Calculated properties

Calculations on FeRhS4 [P21/c, monoclinic] with r2SCAN yield a density of 5.54 g/cc, an energy relative to competing phases of 64 meV atom⁻¹, a cohesive energy of 4.13 eV/atom and a D(EF) of 0.47 per eV per atom. Calculations on SrCrO2 [P4/mmm, tetragonal] (start: HSE06) with derived from spin-polarised G0W0@HSE06 yield a G₀W₀ quasiparticle gap opening relative to HSE06 of 0.09 eV. With G0W0@r2SCAN, we obtain for CsAcO2 [R-3m, rhombohedral] a computed smallest vertical QP gap minus fundamental QP gap (G₀W₀ without e–h interaction) of 0.00 eV. With r2SCAN, we obtain for SrBeGe [P-6m2, hexagonal] a G-modulus of 47 GPa and an E of 110 GPa. With r2SCAN, we obtain for AcNbO4 [I41/a] a total magnetic moment per atom of 0.00 μ_B/atom. Calculations on Cs3FeO3 [Amm2, orthorhombic] with r2SCAN+rVV10 yield a computed smallest direct band-gap energy Eg,dir of 0.97 eV. With r2SCAN, we obtain for CaYCdIn [F-43m] a B0 of 50 GPa. With PBE0, we obtain for RbClO4 [P21/m, monoclinic] a bandgap calculated with the PBE0 hybrid functional of 8.56 eV.